DFT results

tetragonal HfCoGa<sub>5</sub> [P4/mmm, No. 123] by r2SCAN meta-GGA => N(E) within ~0.2 eV of E<sub>F</sub> 0.338 states/eV per atom
orthorhombic ZrTiSi<sub>2</sub> [Pmmn, No. 59] by DFT (PBEsol) => N(E) within ~0.2 eV of E<sub>F</sub> 0.406 states/eV per atom
hexagonal ZrSi [P6<sub>3</sub>/mmc, No. 194], ε<sub>biax</sub> = +1.6% in the (0001) plane by DFT (PBE) (remark: doubtful: the k-mesh, or the interpolation on it, may be too coarse) => N(E) within ~0.2 eV of E<sub>F</sub> 0.337 states/eV per atom, average v<sub>F</sub> 4.240 10⁵ m/s
hexagonal Cr<sub>2</sub>PAs [P-6m2, No. 187], P = 3 GPa by DFT (PBEsol) => N(E) within ~0.2 eV of E<sub>F</sub> 0.708 states/eV per atom, spin polarization near the Fermi level 21.78 %, highest spin moment of any atom 1.949 μ_B
SnCd2Se2Te [P3m1], at 1.5 GPa by r2SCAN meta-GGA => N(E) within ~0.2 eV of E<sub>F</sub> 0.120 states/eV per atom
rhombohedral InGa [R-3m, No. 166] by DFT (PBE) (remark: doubtful) => N(E) within ~0.2 eV of E<sub>F</sub> 0.364 states/eV per atom
LiPtIn2 [Fm-3m] by SCAN => N(E) within ~0.2 eV of E<sub>F</sub> 0.218 states/eV per atom, average v<sub>F</sub> 12.22 10⁵ m/s
Zr2AsN2 [I4/mmm], at 2 GPa by PBEsol+SOC => N(E) within ~0.2 eV of E<sub>F</sub> 0.257 states/eV per atom